Computed values

| Crystal | Space group | Case | Theory | Remark | Result |
|---|---|---|---|---|---|
| ZnSiN2 | I-42d, #122 | biaxially strained by +2.4% in the (001) plane | DFT-r2SCAN | - | calculated smallest direct gap 3.762 eV |
| LaLuCo2Si2 | Imma, #74 | - | PBEsol+DMFT | - | largest lasting moment of a d shell in the paramagnet 0.150 μB; largest instantaneous moment of a d shell 1.386 μB; mass enhancement of the quasiparticles 1.183 |
| BaCaLa2Rh | P4/mmm | - | DFT-PBEsol | - | resistivity times mean free path, ρλ (in the basal plane) 19.11 10⁻¹⁶ Ω m²; resistivity times mean free path, ρλ (along c) 26.55 10⁻¹⁶ Ω m²; Poisson's ratio (Hill average) 0.290; longitudinal speed of sound in a polycrystal 3.258 km/s; transverse speed of sound in a polycrystal 1.773 km/s; elastic Debye temperature 177.4 K |
| Fe2CoGe | P4/mmm, #123 | +1% biaxial strain in (100), no Poisson relaxation | DFT-HSE06 | - | density of states within about 0.2 eV of the Fermi level 0.275 states/eV per atom; spin polarisation near the Fermi level -14.39 %; largest spin moment on one atom 3.232 μB; energy relative to the unstrained cell 2.467 meV/atom; mean in-plane stress, positive in tension 3.067 GPa |
| SrYInSnO6 | R3, #146 | - | DFT-r2SCAN | - | mean electron effective mass 0.35 m_e |
| Mo2Ir | P-6m2, #187 | - | PET-OMat-S (machine-learned potential) | - | formation energy 0.0 eV/atom |
| Al5As2Sb3 | I-4m2 | +2% biaxial strain in the (001) plane | DFT (LDA) | - | calculated smallest direct gap 0.596 eV |
| TaNb6Pd | I4/mmm, #139 | - | r2SCAN+rVV10 | - | density of states within about 0.2 eV of the Fermi level 0.766 states/eV per atom |
| Ag2CuSiSSe3 | Cm, #8 | cell parameters taken from Ag2CdSiSSe3 | DFT-r2SCAN | - | density of states within about 0.2 eV of the Fermi level 0.757 states/eV per atom |
| Ag2AuTeSe3Br | Cm, #8 | - | SCAN | doubtful: it includes the strain energy of another functional's geometry | energy of mixing from Ag3TeSe3Br and Au3TeSe3Br in the R3m structure -7.694 meV/atom |
| SnTeHBr | R3m, #160 | - | r2SCAN+D3(BJ) | - | density of states within about 0.2 eV of the Fermi level 0.317 states/eV per atom; mean Fermi velocity 7.591 10⁵ m/s |
| Ga5P4Bi | R3m | - | DFT-r2SCAN | - | calculated band gap 0.0 eV |